Computed values

At the DFT (PBEsol) level, La4Y2Sn3N2 [Imm2] shows a mixing enthalpy with respect to I4/mmm La6Sn3N2 and I4/mmm Y6Sn3N2 of 32.08 meV atom⁻¹.